Calculated properties

a single Cr adatom at an A step (with a square microfacet) of Co(0001)
functional: transition-state theory on r²SCAN+rVV10 with RPBE's prefactor
remark: this method missed its lab check on barriers; functionals disagree on its spin; the prefactor is assumed, and may be tenfold off
single-path rate of adatom descent at the step via atomic exchange at 25 °C: 540000 s⁻¹
single-path rate of adatom descent at the step via atomic exchange at 100 °C: 1.1e+07 s⁻¹
single-path rate of adatom descent at the step via atomic exchange at 250 °C: 3.5e+08 s⁻¹
single-path rate of adatom descent at the step via atomic exchange at 400 °C: 2.4e+09 s⁻¹

CoCp2 adsorbed on bare Cu2O(111), non-dissociative adsorption, θ = 0.81 nm⁻²
functional: r²SCAN+rVV10
remark: partly dissociated, with a bond stretched by over 18%; a dense layer's value rather than a lone molecule's; the surface is metastable, as it has a lower form
E<sub>def</sub>(surface): 0.79 eV
distortion energy of the adsorbate, E<sub>dist</sub>,ads: 2.91 eV
E<sub>int</sub> between the deformed adsorbate and surface: -5.65 eV
ΔE<sub>c</sub>,nl on adsorption (nonlocal dispersion term): -0.72 eV

bare GaAs(110), neutral B atom on Ga's site, 1.35 nm² supercell
functional: r²SCAN+rVV10
Bader charge of the B atom in the top atomic layer: 0.13 e
QTAIM charge of the B atom in the second atomic layer: 0.23 e
net Bader charge on the B atom in the third atomic layer: 0.24 e
Bader charge of the B atom in the fourth atomic layer: 0.25 e
Bader charge of the B atom in the sixth atomic layer: 0.25 e

O_i point defect near the interface of a-SiO<sub>2</sub> on a-InGaZnO<sub>4</sub>, 1.2 Å into the amorphous InGaZnO4 from interface 1, bonded to 1 In + 1 O at charge +2, bonded to 2 Ga + 1 In at charge -2
functional: r2SCAN meta-GGA
remark: one site in one model; shallow levels aren't counted; includes a wider rearrangement of the stack; the defect moves or rebonds away from this site
stable charge state at the a-InGaZnO<sub>4</sub> VBM: 2 e
most stable charge state when E<sub>F</sub> lies at the CBM of a-InGaZnO<sub>4</sub>: -2 e

reaction Al(CH3)3* → Al(CH3)2* + CH3* on Al-terminated RuAl(100) precovered with 2.5 (EtCp) per nm², supercell area of 1.61 nm²
functional: harmonic transition-state theory on RPBE//rev-vdW-DF2
remark: the barrier may be far too high, as the path may not begin at the reactant's lowest pose; the saddle has no imaginary mode on a rigid slab; the layer rearranges into a higher form than its reference, and a lower one may exist; the search may have missed a lower arrangement of the layer; any barrier to entering the layer is left out
log₁₀ of the reaction probability per gas-surface collision at 300 °C, without blocking by the layer: -27.3

indium zinc oxide (amorphous, 1 In per 2 Zn), O atom (bonded to 1 In and 3 Zn at 1.97 to 2.15 Å), quenched, defect-free, sample ID 5
functional: LAK on r²SCAN geometries
remark: such values missed their lab check; a learned potential made the glass
electric quadrupole coupling constant C_Q of the O-17 nucleus: 1.94 MHz

gaseous Si(NCO)2, name: bis(isocyanato)silicon
functional: binary-encounter-Bethe (BEB) theory on G0W0 levels//ωB97X-D3(BJ)
remark: this method missed its lab check
σ<sub>max</sub> (total electron-impact ionization): 12.1 Å²

the reaction Rh(acac)(cod)* → Rh(CH3C(O)CHC(CH2)O)(cod)* + H* on Rh(111) precovered with 4.5 C2H5 per nm², 1.57 nm² cell, acac: acetylacetonate, cod: 1,5-cyclooctadiene
functional: rev-vdW-DF2
transition-state C–H bond length for the bond being broken: 1.59 Å
imaginary frequency of the transition state (magnitude, rigid slab): 901 cm^-1
q<sub>ads</sub>(TS), net Bader charge: -0.11 e
change in forward activation energy on including zero-point energy: -0.15 eV

indium gallium oxide (amorphous, 2 In per 1 Ga), O atom (bonded to 3 In; 1.83 Å from the defect) at interstitial H (charge +1; as a hydroxyl; nearest metals In at 2.5 Å, In at 2.5 Å, In at 2.6 Å, In at 2.9 Å and Ga at 3.0 Å)
functional: HSE06 on r²SCAN geometries
remark: such values missed their lab check; a learned potential made the glass
electric quadrupole coupling constant C_Q of the O-17 nucleus: 4.97 MHz

NbC [Fm-3m, no. 225], Mg<sub>Nb</sub>, chemical-potential range limited by precipitation of the pure elements or by vacancies forming spontaneously, without other compounds as competing phases
functional: optB86b-vdW on r²SCAN geometries
remark: not checked against measurements
solution energy of Mg under Nb-rich conditions, relative to bulk Mg: 0.65 eV
solution energy of Mg under C-rich conditions, relative to bulk Mg: 0.53 eV

La-doped wurtzite Zn<sub>0.67</sub>Mg<sub>0.33</sub>O with La on 8.33% of cation sites and charge-compensating vacancies on 4.17% of cation sites, fully relaxed, one Zn<sub>26</sub>Mg<sub>16</sub>La<sub>4</sub>O<sub>48</sub> SQS, uniform switching through the layered hexagonal (P6_3/mmc) structure
functional: DFT (PBEsol)
remark: the same calculation in r2SCAN+rVV10 missed its lab check; includes an atom's hop to another site; real films switch at far lower fields
intrinsic coercive field from the maximum slope of the switching path, forward: 13.2 MV/cm
homogeneous-switching coercive field from the path's steepest slope, backward: 15.3 MV/cm

surface step MoOCl<sub>4</sub>* + Al* → MoOCl<sub>3</sub>* + AlCl* on an Mo(321) slab carrying 5.4 preadsorbed Al atoms per nm², supercell area of 1.11 nm²
functional: harmonic transition-state theory on RPBE//rev-vdW-DF2
remark: an adsorbed state may be short-lived; it may split as it lands; only an estimate, as no saddle converged; may be too fast, as any rise to the separated fragments isn't counted
log₁₀(k<sub>1</sub>/s⁻¹), forward step, per site with θ = 1 for each adsorbed reactant, T = 200 °C: 8.5
log₁₀(k<sub>1</sub>/s⁻¹), forward step, per site with θ = 1 for each adsorbed reactant, T = 300 °C: 9.3
log₁₀(k<sub>1</sub>/s⁻¹), forward step, per site with θ = 1 for each adsorbed reactant, T = 400 °C: 9.8